DFT results

Compound & Case & Theory & Remark & Minimum energy thermochemically required for the reaction at 0 K [eV] \\
\hline
dissociative electron attachment to gas-phase SiCl2Br2 yielding SiClBr2⁻ + Cl & - & CCSD(T)//ωB97X-D3(BJ) & not checked against measurements & 1.49 \\
gas-phase electron-impact dissociative ionization e + Ta(SiCl3)Cl4 → TaCl4⁺ + SiCl3 + 2e & - & ωB97M-V//ωB97X-D3(BJ) & not checked against measurements & 9.18 \\
the gas-phase dissociative electron attachment e⁻ + ZrMeF → ZrMe + F⁻ & - & CCSD(T)//ωB97X-D3(BJ) & not checked against measurements; a ground state's spin is unsure; spin-contaminated & 3.28 \\
gas-phase ion-pair formation e⁻ + Mg(NMe2)(OH) → Mg(NMe2)⁺ + OH⁻ + e⁻ & - & PBE0-D3(BJ)//ωB97X-D3(BJ) & not checked against measurements; a ground state's spin is unsure & 9.60 \\
gas-phase dissociative ionization e⁻ + GaMe(nBu) → Ga(nBu) + CH3⁺ + 2 e⁻ & - & r2SCAN-D4//ωB97X-D3(BJ) & not checked against measurements & 11.65 \\
dissociative electron attachment to gas-phase MoO2Cl2(AsH3) yielding MoOCl2(AsH3)⁻ + O & - & PBE0-D3(BJ)//ωB97X-D3(BJ) & not checked against measurements & 3.58 \\
gas-phase dissociative ionization e⁻ + MoCpF2 → MoCpF⁺ + F + 2 e⁻ & - & B2GP-PLYP-D3(BJ)//ωB97X-D3(BJ) & not checked against measurements; a ground state's spin is unsure & 11.35 \\
gas-phase electron-impact dissociative ionization e + ZrF(NH2) → ZrF⁺ + NH2 + 2e & - & ωB97M-V//ωB97X-D3(BJ) & not checked against measurements; a ground state's spin is unsure & 10.96 \\
gas-phase dissociative electron attachment e⁻ + Co(CO)(NO)(SMe2) → Co(CO)(NO)⁻ + Me2S & - & B2GP-PLYP-D3(BJ)//ωB97X-D3(BJ) & not checked against measurements & 0.03 \\
the gas-phase dissociative electron attachment e⁻ + NbF5(PH3) → NbF5⁻ + PH3 & - & ωB97M-V//ωB97X-D3(BJ) & not checked against measurements & -1.50 \\
electron-attachment-induced cleavage of vapor-phase BHI into neutral BH and the atomic iodine anion & - & CCSD(T)//ωB97X-D3(BJ) & not checked against measurements & -0.28 \\
gas-phase ion-pair formation e⁻ + Ti(NMe2)(OH)3 → Ti(NMe2)(OH)2⁺ + OH⁻ + e⁻ & - & r2SCAN-D4//ωB97X-D3(BJ) & not checked against measurements & 9.43 \\
the gas-phase dissociative ionization e⁻ + InH3(C2H4) → InH2(C2H4)⁺ + H + 2 e⁻ & - & PBE0-D3(BJ)//ωB97X-D3(BJ) & not checked against measurements & 8.99 \\
dissociative electron attachment to gas-phase MoH(CO) yielding Mo(CO)⁻ + H & - & CCSD(T)//ωB97X-D3(BJ) & not checked against measurements; a ground state's spin is unsure & 1.83 \\
gas-phase dissociative electron attachment e⁻ + AlCl(OiPr) → AlCl⁻ + OiPr & - & CCSD(T)//ωB97X-D3(BJ) & not checked against measurements & 2.78 \\
gas-phase dissociative ionization e⁻ + CuCl(NCMe) → Cu(NCMe)⁺ + Cl + 2 e⁻ & NCMe: acetonitrile & B2GP-PLYP-D3(BJ)//ωB97X-D3(BJ) & not checked against measurements & 10.62 \\
electron-attachment-induced dissociation of gaseous AlH into H⁻ and a neutral aluminum atom & - & ωB97M-V//ωB97X-D3(BJ) & not checked against measurements & 2.35 \\
ionizing collision of an electron with a free MoF2Cl3 molecule producing MoFCl3 + F⁺ + 2e & - & CCSD(T)//ωB97X-D3(BJ) & not checked against measurements; some of this molecule's thresholds have a large triples correction & 20.85 \\
ionizing collision of an electron with a free HfOBr molecule producing HfBr + O⁺ + 2e & - & r2SCAN-D4//ωB97X-D3(BJ) & not checked against measurements & 21.62 \\
the gas-phase dissociative ionization e⁻ + YCl2(NHMe) → YCl2⁺ + NHMe + 2 e⁻ & - & CCSD(T)//ωB97X-D3(BJ) & not checked against measurements & 10.71 \\
the gas-phase dissociative ionization e⁻ + Zr(O)H → ZrO⁺ + H + 2 e⁻ & - & PBE0-D3(BJ)//ωB97X-D3(BJ) & not checked against measurements & 9.47 \\
electron-attachment-induced cleavage of vapor-phase RuF3 into neutral RuF2 and the atomic fluorine anion & - & B2GP-PLYP-D3(BJ)//ωB97X-D3(BJ) & not checked against measurements & -0.25 \\
dissociative electron attachment to gas-phase RuHF3 yielding RuHF2⁻ + F & - & CCSD(T)//ωB97X-D3(BJ) & not checked against measurements; a ground state's spin is unsure & 1.12 \\
gas-phase dissociative electron attachment e⁻ + ZrCl(NMe2) → Zr(NMe2) + Cl⁻ & - & B2GP-PLYP-D3(BJ)//ωB97X-D3(BJ) & not checked against measurements; a ground state's spin is unsure & 1.76 \\